Computed values

[DFT (r2SCAN)] Σ7 (321)[-111] symmetric tilt grain boundary in bcc W, loaded normal to the GB at 0 K, lateral dimensions fixed, 60-site bicrystal, minimum width 5.5 Å, GB spacing 13 Å, 450 eV cutoff, strain relative to the clean bicrystal length, tension positive: normal stress (at 0% strain) = -0.2 GPa, normal stress (at 3% strain) = 11.9 GPa, normal stress (at 6% strain) = 21.7 GPa, normal stress (at 9% strain) = 29.0 GPa, normal stress (at 10.5% strain) = 31.8 GPa, normal stress (at 11.25% strain) = 33.0 GPa
[HSE06 on r2SCAN geometries] a-InGaZnO (In:Ga:Zn = 2:1:1), O atom (bonded to 3 In and 1 Ga; 3.21 Å from the defect) at interstitial H (charge +1; as a hydroxyl; nearest metals Zn at 2.3 Å, In at 2.6 Å, In at 2.7 Å, In at 2.9 Å and In at 2.9 Å) (remark: such values missed their lab check; a learned potential made the glass): quadrupole coupling C_Q of ¹⁷O = -3.56 MHz
[RPBE] germanium dangling bond with two Si back-bonds and one Ge back-bond near the SiO2/Si0.75Ge0.25(001) interface, Si0.75Ge0.25 relaxed, 1.4 Å into the Si0.75Ge0.25 from interface 1, total charge 0, reaction: Ge• + H2 → Ge-H + H (remark: one path at one site in one model; the released atom ends up bonded, not free; the reactants have a lower arrangement; the same calculation in HSE06 missed its lab check): energy of the initial state relative to the neutral dangling bond alone and H2 in the gas = 0.65 eV
[harmonic transition-state theory on rev-vdW-DF2] elementary step MoO2F* → MoO2* + F* on Si-covered Mo(110) with 16.9 preadsorbed Si atoms per nm², 1.12 nm² surface supercell (remark: this method missed its lab check on clean surfaces' barriers; the barrier may be too high, as the path starts above the reactants' lowest state): log10 of the backward rate constant in s⁻¹ (300 °C, per site at unit coverages) = 2.0
[DFT (r2SCAN)] vacancy on an O site in a stack of m-ZrO2(010) with TiN(001) electrodes on both sides, 2.0 Å from the outermost atomic plane of the electrode at interface 2, coordinated by 1 Ti and 2 Zr, 9.2×10¹³ cm⁻² (remark: one site in one model; includes a wider rearrangement of the stack; not checked against measurements): formation energy at the electrode's Fermi level (against O2 molecules) = 5.46 eV, scavenging energy to move this site's O into the electrode (negative if favourable) (on an inner site of the electrode's N in its middle plane, which is pushed towards the interface or into it) = 6.95 eV, scavenging energy to move this site's O into the electrode (negative if favourable) (in a vacancy of N that the electrode already has) = 0.89 eV, energy to move this site's O to the nearer interface (negative if favourable) = -0.17 eV
[rev-vdW-DF2] surface dissociation step CH3OH* + * → CH2OH* + H* on N/Ti-terminated TiN(100) (remark: not checked against measurements): reaction energy (each species adsorbed separately) = 1.01 eV
[optB86b-vdW on r2SCAN geometries] Ru in P6_3/mmc, #194, cobalt diffusion via vacancies, substituting for Ru, as a complex with a vacant Ru site (remark: the same calculation in r2SCAN missed its lab check on differences between solutes): activation energy of diffusion with equilibrium vacancies = 4.86 eV, activation energy of diffusion at a fixed vacancy concentration = 1.92 eV
[DFT (r2SCAN)] interstitial Zn atom in amorphous hydrogenated silicon carbonitride, a-SiCN:H, containing 21 at.% H, charge: 0, configurational average over supercells (remark: not checked against measurements; the glass is a bond-switching model; the guest binds to a flaw of the glass in some cells; may be too low, as a lower state was found; an electronic state is unsure; a lower path may be missing): barrier to migrate 10 Å from its lowest site = 3.16 eV
[PBEsol on HSE06 geometries] 4H-SiC/SiO2 heterostructure formed on the polar faces, interstitial C (charge 0; 2.2 Å into the amorphous SiO2 from the interface at the C face (000-1) of 4H-SiC; nearest its centre are C at 0.0 Å, O at 1.2 Å and Si at 1.9 Å) in a stack (remark: atoms' shifts narrowly missed their lab check; one small model of the interface; atoms move off their sites): initial-state Si 2p binding-energy shift caused by the defect (one atom 3.5 Å from the defect's centre) = 0.09 eV, initial-state O 1s binding-energy shift caused by the defect (one atom 3.8 Å from the defect's centre) = 0.01 eV
[r2SCAN + SOC + Boltzmann transport with a constant relaxation time] Pd5GaAs in P4/mmm, #123, structure optimized with r2SCAN (remark: the same calculation in r2SCAN missed its lab check on Hall coefficients for a constant mean free path): ordinary weak-field Hall coefficient at 295 K (negative if electron-like) (field along a) = 5.84 ×10⁻¹⁰ m³/C, ordinary weak-field Hall coefficient at 295 K (negative if electron-like) (field along c) = 1.14 ×10⁻¹⁰ m³/C, ordinary weak-field Hall coefficient at 295 K (negative if electron-like) (averaged over directions) = 4.27 ×10⁻¹⁰ m³/C
[r2SCAN+rVV10] free-standing (110) film of 14 cation layers cut from zinc blende (F-43m) ZnO, bare slab, Miller indices for a 4.5 × 4.5 × 4.5 Å cell (remark: this method missed its lab check): change from the bulk in the spacing between cation layers 7 and 8 (counted from the surface, mean of both faces) = -0.2 %
[DFT (PBEsol)] Ti in P6_3/mmc, #194, N atoms randomly occupying interstitial sites, defect-to-lattice-site ratio 6.2:100: root-mean-square displacement of the atoms from their lattice sites = 0.03 Å, largest principal strain against the perfect crystal at equal volume (in any cell, uncertain by up to 2 points) = 0.2 %, mean number of Ti neighbors of an interstitial = 6
[ωB97M-V//ωB97X-D3(BJ)] the gas-phase dissociative electron attachment e⁻ + Sn(SiMe3)Cl3 → SnCl3 + SiMe3⁻ (remark: not checked against measurements): thermochemical threshold energy at 0 K = 2.26 eV
[HSE06 on r2SCAN geometries] a-InGaZnO4 model prepared by cooling at 270 K/ps, H atom (neighbours Ga at 1.65 Å (which has 3 O), In at 2.05 Å (5 O); nearest O at 2.69 and 2.79 Å) at an O vacancy holding two H (charge +2; as one H on metal and a hydroxyl; the missing O was bonded to 1 In, 1 Ga and 2 Zn; nearest metals Ga at 1.8 Å, In at 2.1 Å, Zn at 2.4 Å, Zn at 2.5 Å and In at 3.5 Å) (remark: such values missed their lab check, which had only other elements; a learned potential made the glass): quadrupole coupling C_Q of ²H = 0.076 MHz, field-gradient asymmetry η = 0.12
[HSE06 on r2SCAN geometries] a-InGaZnO (In:Ga:Zn = 1:1:2), Zn atom (neighbours O at 2.03, 2.03, 2.07, 2.19 and 2.23 Å; H at 1.78 Å; nearest metal In at 3.13 Å; 1.78 Å from the defect) at interstitial H (charge 0; as H on metal; nearest metals Zn at 1.8 Å, Ga at 2.7 Å, Zn at 2.9 Å, In at 2.9 Å and In at 3.2 Å) (remark: a learned potential made the glass; the structure isn't a minimum in HSE06; the isotropic part lacks core polarization; this form is never the stable one in HSE06): isotropic ⁶⁷Zn hyperfine coupling = 10.2 MHz, principal ⁶⁷Zn hyperfine value (smallest in size) = 0.8 MHz, principal ⁶⁷Zn hyperfine value (middle in size) = -0.9 MHz, principal ⁶⁷Zn hyperfine value (largest in size) = 30.7 MHz
[CCSD(T)//ωB97X-D3(BJ)] gas-phase dissociative ionization e⁻ + MePO3H2 → CH3PO2OH + H⁺ + 2 e⁻, parent molecule: methylphosphonic acid (remark: not checked against measurements): thermochemical threshold energy at 0 K = 18.52 eV
[harmonic transition-state theory on r2SCAN+rVV10//rev-vdW-DF2] CH2C(O)CHCCHCH(a) → CH2C(O)CHCCHC(a) + H(a) on the Rh(111) facet (remark: the same calculation in rev-vdW-DF2 missed its lab check on barriers; the slab's lower magnetic state isn't used): log10 of the forward rate constant in s⁻¹ (200 °C) = 8.7, log10 of the forward rate constant in s⁻¹ (300 °C) = 9.5, log10 of the forward rate constant in s⁻¹ (400 °C) = 10.0, log10 of the backward rate constant in s⁻¹ (300 °C, per site at unit coverages) = 8.5
[HSE06//r2SCAN+rVV10] initially clean (0001) facet of α-phase Al2O3 with HF adsorbed to a surface density of 15.3 × 10¹⁴ molecules/cm², surface unit cell of 1.37 nm² (remark: a rebuilt layer, which a real surface needn't reach): shift of the vacuum level from the unmodified surface (against the potential deep in the slab) = 1.31 eV
[PBEsol ΔSCF on r2SCAN+rVV10 geometries] HfO2(-111) (monoclinic, hydroxylated, 2.3 terminal OH nm⁻² + 2.3 bridging OH nm⁻²), Hf atom (in Br2HHfO; bonded to O and 2 Br, and to 3 O of the surface) of the adsorbed product of the step O-HfBr3* + H2O → O-HfBr2(OH)* + HBr (earlier: HfBr4 binds at O-H and loses Br as HBr), adsorbate coverage of 0.76 per nm² (remark: its lab check passed, but had no case like this; its calibration, in a metal, may not carry over; the product may have lower forms; less sure for a transition metal in a compound): core-level Hf 4f7/2 binding energy (from the vacuum level of the adsorbate-free surface, calibrated to one measured line) = 21.39 eV
[HSE06 on r2SCAN geometries] amorphous In-Zn oxide (In:Zn = 1:1), Zn atom (bonded to 4 O at 1.97 to 2.02 Å), defect-free, quenched sample 2 (remark: such values missed their lab check; a learned potential made the glass; the sign means little, as η is near 1): quadrupole coupling C_Q of ⁶⁷Zn = 20.2 MHz
[HSE06-D3(BJ)//r2SCAN+rVV10] H-terminated 4H-SiC(000-1) (one H per surface C atom), etch step (*Si)3CH + HF(g) → (*Si)2CH2 + *SiF (HF breaking the C-Si back bond), 0.98 nm² supercell (remark: not checked against measurements; on the hexagonally stacked one of this polytype's two terraces): adsorption energy before reaction (negative if bound) = -0.18 eV
[B3LYP-D4/C-PCM] water-solvated Si(OH)3-CH2Cl, before reaction begins at the bond denoted by the dash: Si-C distance (bond to the leaving group) = 1.867 Å
[r2SCAN-D4//ωB97X-D3(BJ)] reaction CH2ClCH2Cl(g) + e⁻ → CH2ClCHCl⁺(g) + H⁻(g) + e⁻, parent molecule: 1,2-dichloroethane (remark: not checked against measurements): thermochemical threshold energy at 0 K = 11.40 eV
[HSE06 ΔSCF on r2SCAN+rVV10 geometries] α-cristobalite SiO2(101) surface with 4.9 single silanol groups per nm², C atom (in C4H12NSi; bonded to 3 H and C; one of 2 alike) of the adsorbed product of the step O-H* + SiH2(NEt2)2 → O-SiH2(NEt2)* + HNEt2, adsorbate coverage of 0.61 per nm² (remark: not checked against measurements; the product may have lower forms): core-level C 1s binding-energy shift (relative to C bonded to 3 H and C in gaseous SiH2(NEt2)2) = 0.18 eV